Computed values

## SnSiO4 (Pmma), on the lattice of GeSiO4
SCAN results
remark: doubtful
hole effective mass (harmonic mean over directions): 1.201 mₑ

## Sr₂TiRuO₆ (strontium titanium ruthenium oxide) (#87), -1.2% biaxial strain in the (001) plane
rev-vdW-DF2 results
net magnetic moment μ: 0.20 μB per atom

## Ca3SiO (Pm-3m)
PBE results
formation energy per atom: -1.47 eV atom⁻¹

## YInAlN₃ (yttrium indium aluminum nitride) (#107), at 5 GPa
PBE results
theoretical E_gap: 1.05 eV